DFT results

Formula; Space group; Method; Cell volume per atom [Å³/atom]
Ba2AlTaO6 (barium aluminum tantalate); #225; AM05; 13